GGA-PBEsol predicts that the (110) surface plane of La2I5 (space group P2_1/m) (7.7 Å film) has an electron affinity χ of 3.9 eV.
LAK predicts that the (001) surface plane of Ge2Si5 (space group C2/m) (17.6 Å film, hydrogen-capped) has an electron affinity χ of 3.4 eV.
HSE predicts that a (010)-cut slab of Ba2InPbP (about 10 Å thick (on the ordered crystal's own axes)) (remark: doubtful: this k-mesh is coarse for a metal) has an electron affinity χ of 3.0 eV.
HSE predicts that the (100) surface of CsHO (space group Pnma) (4.4 Å film) has an electron affinity χ of 0.7 eV.
HSE gives the (001) surface of InTaO4 (space group C2/m) (19.9 Å film) an electron affinity χ of 5.3 eV.
GGA-PBEsol predicts that the (100) surface plane of RbCl3 (space group P-1) (16.5 Å film) has an electron affinity χ of 4.5 eV.
revTPSS gives a 2D slab of BSe (space group Fmm2) (3 layers) an electron affinity χ of 3.1 eV.
r²SCAN gives the (110) surface plane of Ba2MgBi2 (space group Cmc2_1) (14.4 Å film) an electron affinity χ of 2.0 eV.
GGA-PBEsol gives the (10-10) surface plane of Rb2AgCoCl6 (space group P-3m1) (17.8 Å film) an electron affinity χ of 4.0 eV.
r2SCAN+D3(BJ)-ATM gives a 2D slab of ZrS2 (space group R-3m) (4 layers) an electron affinity χ of 5.4 eV.
rVV10 gives a 2D slab of PuBr3-type NdBr3 (1 layer) an electron affinity χ of 6.1 eV.
GGA-PBEsol gives the (100) surface plane of In3Al2P4As (space group C2) (13.6 Å film) an electron affinity χ of 4.0 eV.
GGA-PBEsol predicts that the (10-11) surface plane of Li6UO6 (space group R-3m) (5.2 Å film) has an electron affinity χ of 2.5 eV.
LDA gives the (100) surface plane of In5P3Sb2 (space group C2) (19.4 Å film) an electron affinity χ of 3.7 eV.
GGA-PBEsol gives the (010) surface of In3AlN3P (space group Cm) (10.7 Å film) an electron affinity χ of 4.2 eV.
SOGGA gives the (100) surface of In4GaN5 (space group Imm2) (5.2 Å film) an electron affinity χ of 4.5 eV.
optB88-vdW predicts that the (010) surface plane of GeS2 (space group Fdd2) (15.0 Å film) has an electron affinity χ of 4.8 eV.
HISS gives the (110) surface plane of Tl2ReCl2Br4 (space group C2/m) (5.7 Å film) (remark: not the ground state) an electron affinity χ of 4.0 eV.
HLE17 predicts that the (10-11) surface plane of InSnBr3 (space group R-3) (12.8 Å film) has an electron affinity χ of 4.0 eV.
rev-vdW-DF2 predicts that the (001) surface plane of Ba2TaN3 (space group C2/c) (6.6 Å film) has an electron affinity χ of 2.1 eV.
HSE12 predicts that the (100) surface plane of PtSnS (space group Pca2_1) (15.3 Å film) has an electron affinity χ of 4.4 eV.
HSE gives the (101) surface plane of LaAuO (space group P4/nmm) (14.1 Å film) an electron affinity χ of 3.4 eV.
HSEsol predicts that the (100) surface plane of BaNb2O6 (space group Pbam) (12.1 Å film) has an electron affinity χ of 3.2 eV.
mBEEF gives the (11-20) surface plane of FrLuSe2 (space group R-3m) (10.3 Å film) an electron affinity χ of 2.0 eV.
GGA-PBEsol predicts that the (110) surface of RbKNaSb (space group F-43m) (11.5 Å film) has an electron affinity χ of 2.3 eV.
HSE12 gives the (100) surface of SrSeO3 (space group P21/m) (16.9 Å film) an electron affinity χ of 0.7 eV.
TASK gives the (100) surface plane of BaMg2As2 (space group I4/mmm) (12.9 Å film) an electron affinity χ of 2.2 eV.
r²SCAN predicts that the (11-20) surface of Li4ZnN2 (space group R-3m) (5.4 Å film) has an electron affinity χ of 2.6 eV.
TASK gives the (010) surface plane of InAlPSb (space group Cc) (17.0 Å film) an electron affinity χ of 3.5 eV.
HISS gives a (110) film of CaSnO3 (about 12 Å thick (on the ordered crystal's own axes), with Sr for the outermost Ca) (remark: doubtful: the cells may differ in a second way, such as a distortion that only some of them made, so their differences needn't come from the stated change) an electron affinity χ of 2.6 eV.
GGA-PBEsol predicts that the (010) surface plane of Cd2HgSSe2 (space group Cmc2_1) (7.4 Å film) has an electron affinity χ of 4.5 eV.
HISS gives the (010) surface plane of In2Ga3AsSb4 (space group Imm2) (8.8 Å film) an electron affinity χ of 4.0 eV.